First-principles data

Q: What does r2SCAN give for the (210) surface plane of PtAsP (space group P213)?
A: The surface energy is 1.7 J/m².

Task: estimate the r2SCAN result for the (201) surface plane of Zr5Mo (space group C2/m).
Answer: work function 3.4 eV